{"formula": "MnCu2RbCl8", "sg": "P-1, triclinic", "xc": "r2SCAN+U+rVV10", "volume per atom [Å^3/atom]": 24.5}
{"formula": "Ti2CoNiIr2Ga2", "sg": "P-4m2", "xc": "r2SCAN", "electric field gradient Vzz at Ti [×10²¹ V/m²]": -0.28, "EFG asymmetry parameter η at the Ti site": 0.94, "magnitude of CQ(Ti) [MHz]": 1.70, "highest-frequency Ti NQR line [MHz]": 0.330, "electric field gradient Vzz at Co [×10²¹ V/m²]": -0.02, "electric field gradient Vzz at Ga [×10²¹ V/m²]": -0.24}
{"formula": "LiPd6Pt", "sg": "Fm-3m", "xc": "r2SCAN", "N_4d(EF) of Pd in states/(eV·Pd atom)": 1.38, "N_5d(EF) of Pt in states/(eV·Pt atom)": 1.68}
{"formula": "PtSr2Ge2", "sg": "C2/m, monoclinic", "xc": "r2SCAN", "N_4d(EF) of Sr in states/(eV·Sr atom)": 0.35, "N_5d(EF) of Pt in states/(eV·Pt atom)": 0.32, "N_4s(EF) of Ge in states/(eV·Ge atom)": 0.026, "N_4p(EF) of Ge in states/(eV·Ge atom)": 0.49}
{"formula": "In8ZnLa2", "sg": "P4/mmm, tetragonal", "xc": "r2SCAN", "unscreened free-electron (Drude) plasma energy [eV]": 5.02, "minimum Drude plasma frequency over polarization directions [eV]": 4.48, "lowest volume plasmon energy Ep [eV]": 11.73, "localized surface plasmon resonance quality factor −ε1/ε2 at 633 nm": 0.85, "percentage of solar radiation absorbed by an opaque slab [%]": 26, "luminous transmittance of a 10 nm thick film [%]": 22}
{"formula": "NiCo2Ti3", "sg": "P-3m1, trigonal", "xc": "r2SCAN", "formation enthalpy [eV per atom]": -0.37}
{"formula": "barium borophosphate", "sg": "P3221, trigonal", "xc": "r2SCAN", "B–O nearest-neighbor distance [angstrom]": 1.44, "P–O nearest-neighbor distance [angstrom]": 1.50, "Ba–O nearest-neighbor distance [angstrom]": 2.68}
{"formula": "La2Cu4Al5", "sg": "Fmmm", "xc": "r2SCAN", "resistivity–mean free path product along the worst axis [×10⁻¹⁶ Ω m²]": 34.9}